{"formula": "Nb", "sg": "Im-3m", "case": "Y on Nb's site", "xc": "r²SCAN", "remark": "the same calculation in PBEsol missed its lab check", "trace of the relaxation volume tensor [Å^3]": 9.9, "slope of the defect formation energy versus biaxial strain in the (110) plane (tensile positive) [meV/%]": -50, "dE_f/dε (uniaxial stress ∥ [100], tensile ε > 0) [meV/%]": -32}
{"formula": "IrAl(110)/FE-ZrO2(001) (Pca2_1)/IrAl(110) junction at zero bias (short circuit)", "case": "8 cation planes thick, CsCl-type IrAl strained to fit the film, abrupt single-domain model, polarization counted from cubic fluorite, polarized from bottom to top, with one O moved from the film's outermost layer into the electrode at the bottom interface, one per 80 Å², neutral cell", "xc": "r²SCAN+rVV10", "remark": "not checked against measurements; an electrode reconstructed", "distance from the moved O to the nearest Al after relaxation [angstrom]": 1.76}
{"formula": "cubic yttrium sesquioxide", "case": "Fe atom occupying an Y lattice site (FeY), charge 0, spin 5/2, on the Y site with 6 O at a mean 2.28 Å, about S6 symmetry, nucleus: Fe with 6 O at 2.12 to 2.13 Å, part of the defect and with the most spin", "xc": "DD-PBE0 on HSE06 geometries", "net unpaired spin inside the atomic Voronoi polyhedron [electrons]": 4.343}
{"formula": "wz-CdSe (P6_3mc) with Al substituting on 6.25% of the Cd sites, 1.1×10²¹ cm⁻³", "case": "periodically arranged neutral impurities, cell dimensions from r2SCAN+rVV10 for the undoped crystal, no spin-orbit interaction", "xc": "HSE06 on r²SCAN geometries", "remark": "this method missed its lab check", "theoretical band gap change of the undoped host at the same electron concentration in a jellium background [eV]": -0.128, "increase in the absorption threshold energy on adding the same number of electrons to the undoped host in jellium [eV]": 1.534, "electron optical effective mass (undoped host, same electron concentration, jellium background) [mₑ]": 0.433, "bare plasma energy of the jellium-doped host at the same electron density [eV]": 1.87}
{"formula": "hydroxylated β-Ga2O3(010) surface (5.8 terminal OH nm⁻², 5.8 bridging OH nm⁻²)", "case": "reaction O-ZnMe* + H2O → O-Zn(OH)* + CH4 (co-reactant's ligand exchange; following O-H* + ZnMe2 → O-ZnMe* + CH4; the grafted Zn is bonded to one O and two OH of the surface), cell cross-section 1.37 nm² parallel to the surface", "xc": "r²SCAN+rVV10", "d(H–C) at the TS (bond formed) [angstrom]": 1.32, "d(Zn–O) at the TS (bond formed) [angstrom]": 2.79, "TS bond length of the O–H bond that is cleaved [angstrom]": 1.37, "TS bond length of the Zn–C bond that is cleaved [angstrom]": 2.12, "lower bound on the imaginary frequency of the transition state [1/cm]": 950}
{"formula": "pristine Ag(111) surface", "case": "reaction H2O → OH* + H* (dissociative adsorption), cell cross-section 1.15 nm² parallel to the surface", "xc": "r²SCAN+rVV10", "remark": "this method missed its lab check on barriers", "surface reaction barrier from the adsorbed reactant, E_act [eV]": 1.65, "E_TS − E(separated reactants) [eV]": 1.30, "reverse activation barrier E_a(rev) [eV]": 0.48, "ΔE‡_overall, largest rise from any state to a subsequent one [eV]": 1.65}
{"formula": "bare monoclinic ZrO2(-111)", "case": "C atom (in C3H5O2; bonded to 2 O and C) of reacted EtCOOH (split into C3H5O2 (on Zr) and H (on O)), coverage 0.75 per nm²", "xc": "r²SCAN on r²SCAN+rVV10 geometries", "remark": "other products may be lower", "Bader charge on C in the ground state [e]": 1.61}
{"formula": "β-Si3N4(0001) with surface densities of 6.0 nm⁻² for NH2 and 6.0 nm⁻² for NH", "case": "band of the bend of NH bonded to two Si (2 modes per cell) at the reacting site before the step N-H* + SiCl4 → N-SiCl3* + HCl, cell covering 1.5 square nanometres", "xc": "r²SCAN+rVV10", "remark": "such values missed their lab check in r2SCAN+rVV10", "minimum harmonic wavenumber among the band's modes [1/cm]": 1206, "highest harmonic frequency in the band [1/cm]": 1220, "harmonic wavenumber for polarization perpendicular to the surface [1/cm]": 1220, "harmonic wavenumber for an electric field parallel to the surface [1/cm]": 1210}
{"formula": "hafnium zirconate", "sg": "Pc, No. 7", "case": "H-Y pair (H_i–Y_Hf), alloy with ordered site occupancies, energetically preferred defect structure taken separately for each charge", "xc": "HSE", "remark": "not checked against measurements", "V_rel (q = +1, E_F = VBM) [Å^3]": 9.1, "V_rel (q = +1, E_F = CBM) [Å^3]": 10.8}
{"formula": "single Si adatom on a WSe2 monolayer", "xc": "HSE06+D3(BJ)//r²SCAN+rVV10", "remark": "not checked against measurements", "adatom adsorption energy, E_ads = E(slab+atom) − E(slab) − E(atom) [eV]": -1.382}
{"formula": "IrH(PF3)3 + N2O → IrH(O)(PF3)3 + N2 (O transfer, gas phase)", "xc": "PW6B95-D3(BJ)//ωB97X-D3(BJ)", "remark": "the same calculation in ωB97M-V missed its lab check on transition metals' reaction enthalpies; a species has a lower, rearranged form; strong spin-orbit coupling is left out; a species is a high-lying triplet, not what would really form", "reaction enthalpy ΔH_r (298 K) [kJ/mol]": -12.2}
{"formula": "gaseous TaCl4(NC4H8)", "case": "name: tetrachloro(pyrrolidino)tantalum", "xc": "binary-encounter-Bethe (BEB) theory on G0W0 levels//ωB97X-D3(BJ)", "remark": "not checked against measurements", "total electron ionization cross section at 10 eV [Å²]": 0.0181, "total electron ionization cross section at 12 eV [Å²]": 0.745, "total electron ionization cross section at 15 eV [Å²]": 4.51, "total electron ionization cross section at 20 eV [Å²]": 11.9, "total electron ionization cross section at 30 eV [Å²]": 21.9, "total electron ionization cross section at 50 eV [Å²]": 29.8}
{"formula": "alpha-aluminum(III) oxide", "sg": "R-3c, No. 167", "case": "Cu interstitial defect (Cu_i), overall spin moment 2 μB when the defect charge is +3, 1 μB when it is +2", "xc": "r²SCAN", "remark": "such barriers missed their lab check, and real ones can be far lower", "hole capture barrier E_b (classical, CCD, initial charge state q = +2) [eV]": 0.09, "Marcus barrier for hole capture in charge state +2 [eV]": 0.09}
{"formula": "B3-type AlN with cation-site occupancies of 37.5% Mg and 12.5% Mo", "case": "fully relaxed Al24Mg18Mo6N48 supercell, one special quasi-random structure", "xc": "r²SCAN+rVV10", "remark": "not checked against measurements", "a-axis length [angstrom]": 4.537}
{"formula": "niobium diboride", "sg": "P6/mmm, No. 191", "case": "Li diffusion via vacancies, substitutional on the Nb site, paired with V_Nb", "xc": "optB86b-vdW on r²SCAN geometries", "remark": "not checked against measurements", "binding energy of the solute–vacancy pair (positive values mean binding) [eV]": 0.01}
{"formula": "Ta_Zn-doped MgZnO2 (Pmc21) at 6.25% site fraction, 1.3×10²¹ Ta/cm³", "case": "ordered alloy host, neutral periodic dopants, undoped r2SCAN lattice kept, Wyckoff site symmetry m, no SOC", "xc": "LAK on r²SCAN geometries", "remark": "not checked against measurements; another form is close in energy, and other methods may prefer it; its carriers are neither clearly free nor bound", "mean energy of the lowest Ta d resonance in the conduction band relative to the VBM [eV]": 4.54, "onset of the lowest Ta d-derived states in the conduction band above the valence band maximum [eV]": 4.37, "lowest CB-resonant Ta d band top above the valence-band top [eV]": 4.80, "occupation of the lowest conduction-band Ta d level [%]": 0.0, "PDOS weight on Ta of the lowest Ta-d conduction-band level [%]": 67}
{"formula": "borosilicate glass (4 B : 15 Si) with a single Mg interstitial", "case": "defect charge +2, ensemble average over cells", "xc": "HSE06 on r²SCAN geometries", "remark": "not checked against measurements; the glass is a bond-switching model", "activation barrier for moving 10 Å from the ground-state site [eV]": 1.43}
{"formula": "a-Al2O3/a-InGaZnO4 stack", "case": "O atom (bonded to 3 In at 2.06 to 2.19 Å and 1 Zn at 2.13 Å; 3.3 Å from the defect's centre; 5.1 Å into the amorphous InGaZnO4 from the interface) at an O vacancy with added N (charge -1; 2.5 Å into the amorphous InGaZnO4 from the interface) in a stack", "xc": "PBEsol ΔSCF on HSE06 geometries", "remark": "atoms' shifts narrowly missed their lab check; one small model of the interface; includes a wider rearrangement of the stack", "O 1s CLS vs. mean BE inside defect-free a-InGaZnO4 [eV]": -0.15, "O 1s initial-state shift with respect to the average binding energy in the interior of the amorphous InGaZnO4 without the defect [eV]": -0.10, "final-state term in ΔE_B(O 1s), taking the interior mean of the defect-free amorphous InGaZnO4 as zero [eV]": -0.05}
{"formula": "cubic diamond (Fd-3m) with 0.781% substitution of C by Al (dopant density 1.4×10²¹ cm⁻³)", "case": "periodic neutral impurities, r2SCAN lattice of the undoped host, spin-orbit coupling neglected", "xc": "r²SCAN", "remark": "not checked against measurements; its carriers are neither clearly free nor bound; the valence band edge is ill-defined", "doping-induced valence-band-edge shift ΔE_v for the lowest split component (minority spin) [eV]": -0.504, "VBM spectral weight in the lowest of its split levels (minority spin) [%]": 44, "doping-induced valence-band-edge shift ΔE_v for the second-lowest split component (minority spin) [eV]": 0.535, "spectral weight of the 2nd-lowest sublevel of the split VB edge for minority spin [%]": 54}
{"formula": "the reaction SiH3N(CH3)2* → N(CH3)2* + SiH3* on Si-terminated CoSi2(111) precovered with 1.8 PF3 per nm²", "case": "1.12 nm² cell", "xc": "harmonic transition-state theory on r²SCAN+rVV10//rev-vdW-DF2", "remark": "the same calculation in rev-vdW-DF2 missed its lab check on clean surfaces' barriers; a lower path may have been missed; any barrier to entering the layer is left out; may be too fast, as any rise to the separated fragments isn't counted", "decadic logarithm of the reactive sticking coefficient at 300 °C in the absence of blocking by the layer": -1.5}
{"formula": "gaseous TiCl3(OEt)", "case": "name: trichloro(ethoxo)titanium", "xc": "binary-encounter-Bethe (BEB) theory on G0W0 levels//ωB97X-D3(BJ)", "remark": "not checked against measurements", "total electron ionization cross section at 100 eV [Å²]": 20.2, "total electron ionization cross section at 200 eV [Å²]": 16.1, "total electron ionization cross section at 500 eV [Å²]": 9.43, "total electron ionization cross section at 1000 eV [Å²]": 5.71}
{"formula": "reaction CH3CH2I* → C2H5* + I* on Mo(110) with 1.1 toluene per nm² preadsorbed", "case": "1.75 nm² of surface per periodic cell", "xc": "RPBE//rev-vdW-DF2", "remark": "any barrier to entering the layer is left out; further bonds break past the saddle", "E_TS relative to the gas-phase reactant [eV]": -0.18}
{"formula": "4H-carborundum", "case": "vacancy-B pair (VSi–BC), at the hexagonal Si site and the quasi-cubic C site, total magnetic moment 1 μB (charge 0) and 2 μB (charge -1), metastable state of charge 0", "xc": "HSE", "remark": "the same atoms are lower as another defect; may be a broken-symmetry spin state; such values missed their lab check", "ΔE_rel at q = 0, initial geometry q = -1 [eV]": 0.26, "Huang–Rhys factor S for relaxation in charge state 0 from the geometry of charge state -1": 4.8, "effective harmonic phonon energy of the q = 0 potential energy curve in the 0/-1 configuration coordinate diagram [meV]": 44, "ΔE_rel at q = -1, initial geometry q = 0 [eV]": 0.27, "Huang–Rhys factor S for relaxation in charge state -1 from the geometry of charge state 0": 5.0, "effective harmonic phonon energy of the q = -1 potential energy curve in the 0/-1 configuration coordinate diagram [meV]": 43}
{"formula": "the reactant complex of the gas-phase ligand exchange RhCl3 + Al(N(CH3)2)3 → Rh(N(CH3)2)Cl2 + Al(N(CH3)2)2Cl", "case": "singlet", "xc": "ωB97X-D3(BJ)", "Al-Cl bond distance (bond that forms during the reaction) [angstrom]": 4.02, "MBO(Al–Cl) for the bond formed during the reaction": 0.00}